First-principles data

We ran DFT (r2SCAN) on a (101) film of Al2Cu (about 8 Å thick, with Rh for the outermost Cu) and found that its electron work function is 4.7 eV. When Ge substituting for Ga in a sheet of InGaS2 (25% Ge) is calculated with DFT (LDA) (remark: doubtful), the electron work function is 4.9 eV. When the (100) YNi$_{2}$B$_{2}$C surface [I4/mmm] (5.3 Å thick layer) is calculated with DFT (PBEsol), the electron work function is 4.2 eV. When a neutral missing Te atom (next to 3 Sb) in a sheet of SnScSbTe$_{4}$ (supercell size: 28 atoms) is calculated with DFT (LDA) (remark: doubtful), the electron work function is 4.4 eV. We ran WC on the (001) orthorhombic NiGe surface [Pnma] (8.5 Å thick layer) and found that its electron work function is 4.4 eV. When the (110) MgHf$_{2}$N$_{3}$I surface [P4/mmm] (11.2 Å thick layer) is calculated with DFT (PBEsol), the electron work function is 4.9 eV. When the (10-10) TiPdGe surface [P-62m] (15.1 Å thick layer) is calculated with optB88-vdW, the electron work function is 4.7 eV. We ran DFT (PBE) on the (100) surface of WMoSi4 [C2/m] (11.8 Å film) and found that its electron work function is 4.5 eV.